Formula  Symmetry  System  Functional  Result
trigonal Hf2TiNb3N6  P3m1  -  DFT (r2SCAN)  lattice parameter a 3.018 angstrom; unit-cell parameter c 16.39 angstrom
rhombohedral Mg2TiGeO6  R3  neutral antisite Mg on the Ge sublattice (Mg_Ge), simulation box of 40 atoms  DFT-PBEsol  avg. 1NN radial relaxation around the defect (+ outward, − inward) 0.134 angstrom; largest atomic shift in the host crystal 0.167 angstrom
SrAl2Si2  -  thin film exposing the (11-20) face, thickness: approx. 8 Å, indexing: ordered cell  DFT-PBEsol  electron affinity (EA) 3.30 eV
trigonal CaZn2AsSb  P3m1  -  DFT-PBEsol  elastic stiffness coefficient c33 93.52 GPa; elastic stiffness coefficient c44 26.92 GPa; Voigt-Reuss-Hill Poisson ratio ν_VRH 0.270; longitudinal wave speed cL in a polycrystal 4.306 km s⁻¹; isotropic aggregate VS 2.417 km s⁻¹; θD from the mean sound velocity 282.8 K
monoclinic GeSiO4  P2_1  neutral O monovacancy (V_O) (site 2 of 4), 24-atom host supercell, chemical potentials taken from the elemental phases  DFT-PBEsol  defect formation energy 3.05 eV
monoclinic CoCu  P2/m  (001) slab, 6.1 Å thin film  DFT-PBEsol  γ_surf 1.98 J/m^2
monoclinic Ge3Si3N8  Pm  Sb at the Ge position (Sb_Ge) (site 3 of 3), sublattice concentration 1/6  DFT-PBEsol  ΔE_sub 4.24 eV
TiSi2-type TiGe2  -  (100) slab, 6.2 Å thin film  DFT (LDA)  density of states N(E) averaged over approximately EF ± 0.2 eV 0.892 states/eV per atom
zinc-blende CdO  -  (110) slab, 9.1 Å thin film  DFT-PBE  electron affinity (EA) 5.09 eV
Ba2ZrSnO6  I4/m  neutral O vacancy (site 2 of 2), 30-atom cell, from the pure elements  DFT-PBEsol  defect formation energy 4.56 eV
La4Hf3O12  R-3  -  DFT-PBEsol  average electron effective mass 1.47 m_0
monoclinic Cd2AlGa3Se8  C2  -  DFT-PBEsol  atomic volume 25.3 A^3/atom
trigonal In3PSb2  P3m1  (11-20) slab, 9.1 Å thin film  DFT-PBE  electron affinity (EA) 3.97 eV
cubic LiCu3  Pm-3m  -  DFT-PBEsol  E_form -0.01 eV per atom
TaW  Cmmm  (100) surface, 6.4 Å film  PW91  density of states N(E) averaged over approximately EF ± 0.2 eV 1.559 states/eV per atom
rhombohedral TiNbRu4Al2  R-3m  (10-10) slab, 6.3 Å thin film  DFT-PBE  density of states N(E) averaged over approximately EF ± 0.2 eV 0.711 states/eV per atom